Calculated properties

PBE0-D3(BJ) gives the gas-phase reaction InH3 + HF → InH2F + H2 (remark: not checked against measurements) a ΔrH(298 K) of -59.3 kJ/mol and a reaction entropy at 298 K and 1 bar of -7 J/(mol K).